Simulation summary

Hf0.5Zr0.5O2/SiO2 (IL)/Si(001), Si atom (bonded to 4 O at 1.60 to 1.68 Å; 4.1 Å from the defect's centre; 0.9 Å into the amorphous SiO2 from the SiO2/Hf0.5Zr0.5O2 interface nearest the channel's lower face) at interstitial H (charge +1; 1.2 Å into the amorphous SiO2 from the SiO2/Hf0.5Zr0.5O2 interface nearest the channel's lower face) in a stack | r2SCAN ΔSCF on HSE06 geometries (remark: atoms' shifts narrowly missed their lab check; one small model of the interface; a final state kept from drawing electrons into an empty level; the frozen core made Si's shifts 12% too large in test molecules) | ΔEB(Si 2p) relative to the same atom in the defect-free system: 0.26 eV